DFT results

Formula  Symmetry  Case  Functional  Result
Al1 Ga2 Sb3  I4̄m2  -  GGA-PBE  volume per atom 30.0 Å³ per atom
Ge1 N8 Si5  Pm  +3% biaxial strain parallel to (001)  PBE+D3(BJ)  conduction-band effective mass 0.50 m_e
KNaMnF4  I4mm  -  PW91  net magnetic moment μ 0.00 Bohr magnetons per atom
SnC (tin carbide)  P6₃/mmc  -  DFT-LDA  volume per atom 19.8 Å³ per atom
Al2 As2 Ga1 Sb1  P3m1  -  r²SCAN  Debye temperature (elastic) 339.9 K
Bi3 Sb1 Te6  -  atomically thin sheet  PBE+D3  calculated minimum direct band gap 1.154 eV
rhombohedral potassium niobate  -  -  DFT-LDA  elastic stiffness constant C33 278.0 GPa; elastic stiffness constant C44 47.74 GPa; ν_VRH 0.340; longitudinal sound velocity vl (polycrystalline) 7.339 km/s; isotropic aggregate VS 3.617 km/s; Debye temperature (elastic) 517.4 K
Zn5SSe2Te2  Imm2  -0.8% uniaxial strain along [100]  r²SCAN  distance from Te to its farthest first-shell neighbor 2.604 Å; mean lateral strain ε_lat 0.225 %